DFT results

According to r2SCAN, YTi2Zn9 in #166 has an average volume per atom of 16 Å³/atom.
At the r2SCAN level, Ti5VPd4 in P4/mmm shows an unscreened plasma frequency of 3.46 eV, a square root of the mean-square Fermi velocity of 2.87 ×10⁵ m/s, a ρλ of 13.0 ×10⁻¹⁶ Ω m², a lowest plasma frequency ωp of 2.74 eV, a largest principal plasma frequency of 3.76 eV and an electrical resistivity times electron mean free path (ρ·λ) for transport along the best axis of 11.1 ×10⁻¹⁶ Ω m².
At the r2SCAN level, NbCrCo in Amm2 shows an average volume per atom of 13 Å³/atom.
At the r2SCAN+rVV10 level, Sr2ZnP2 in #36 shows an elastic constant C11 of 119 GPa, an elastic constant C12 of 36.2 GPa, an elastic constant C13 of 31.4 GPa, an elastic constant C22 of 65.1 GPa, an elastic constant C23 of 42.1 GPa and an elastic constant C33 of 73.8 GPa.